Simulation summary

Au5Pd5Sr2 in Pmmm, point defect Na_Sr (next to 6 Au and 12 Pd), 1 out of 4 / GGA-PBEsol / electronic DOS in a window of about ±0.4 eV centered on the Fermi energy 0.529 states/eV per atom